Simulation summary

- Lu2InAl2As (space group #38): GGA-PBE (remark: without LO-TO splitting) highest zone-center phonon 280 cm-1
- FeCoNi2 (space group P4mm): MEAM (force field) (remark: without LO-TO splitting) highest zone-center phonon 304 cm-1